Computed values

alpha-quartz silicon dioxide in P3$_2$21, rhenium on the silicon site (ReSi), minimum-energy configuration at every charge state
functional: HSE
remark: not checked against measurements
transition level above valence band (+1/0): 3.81 eV
pressure coefficient of the transition level's height above the valence band (+1/0): 44 meV/GPa
pressure coefficient of the transition level's depth below the conduction band (+1/0): 61 meV/GPa

an adatom of S on free-standing monolayer 2H-MoTe2
functional: HSE
remark: the defect holds the carrier little better than the perfect sheet does; a charge is only barely stable; such values missed their lab check
transition level above valence band (0/-1): 1.50 eV
transition level below conduction band (0/-1): 0.07 eV
transition level relative to the vacuum level (0/-1): -3.71 eV

α-Al2O3 in R-3c, interstitial N
functional: DD-RSH-CAM
remark: a lower state may be missing; the guest may have taken a host atom's site; the host's gap may be too wide; this method missed its lab check
transition level above valence band (-1/-3): 6.35 eV
transition level below conduction band (-1/-3): 3.63 eV

Si2ON2 in Cmc21, As on N's site
functional: HSE
remark: the host's gap may be too narrow
transition level above valence band (+2/+1): 0.49 eV
transition level below conduction band (+2/+1): 6.11 eV
transition level above valence band (+1/0): 0.92 eV
transition level below conduction band (+1/0): 5.68 eV
transition level above valence band (0/-2): 5.53 eV
transition level below conduction band (0/-2): 1.07 eV

YAG (Y3Al5O12) in Ia-3d, P on O's site
functional: r2SCAN with HSE06 band edges
remark: the host's gap may be too narrow; this method missed its lab check
transition level above valence band (+1/0): 3.63 eV
transition level below conduction band (+1/0): 2.62 eV
transition level above valence band (0/-1): 3.89 eV
transition level below conduction band (0/-1): 2.36 eV

4H-silicon carbide, gold on the silicon site (AuSi), lattice site of multiplicity 2 and Wyckoff letter b, bonded to 4 C, bond lengths averaging 1.89 Å
functional: r2SCAN with HSE06 band edges
remark: spin-orbit coupling matters here, and is left out; less sure for a partly filled d or f shell; the host's gap may be too narrow
transition level above valence band (-1/-2): 2.35 eV
transition level below conduction band (-1/-2): 0.79 eV

indium aluminum arsenide (In$_3$AlAs$_4$) in P-43m, fluorine on the arsenic site (FAs), ordered alloy
functional: HSE
remark: spin-orbit coupling matters here, and is left out
transition level above valence band (+2/0): 0.52 eV
transition level below conduction band (+2/0): 0.52 eV

wurtzite gallium(III) nitride in P6$_3$mc, chromium at an interstitial site (Cr$_{\mathrm{i}}$)
functional: r2SCAN with HSE06 band edges
remark: a lower state may be missing; less sure for a partly filled d or f shell; the host's gap may be too narrow
transition level above valence band (+2/+1): 2.38 eV
transition level below conduction band (+2/+1): 0.83 eV
transition level above valence band (+1/0): 2.88 eV
transition level below conduction band (+1/0): 0.33 eV